First-principles data

When TaNbB4 (Cmmm) is calculated with hybrid DFT (HSE06) (remark: doubtful: it includes the strain energy of another functional's geometry), the energy per atom referenced to the P6/mmm atomic arrangement is -0.563 meV atom⁻¹.
We ran MACE-MPA-0 (machine-learned potential) on MgSiB$_{4}$ (Immm, #71) and found that its energy per atom referenced to the P6/mmm atomic arrangement is 24.67 meV atom⁻¹.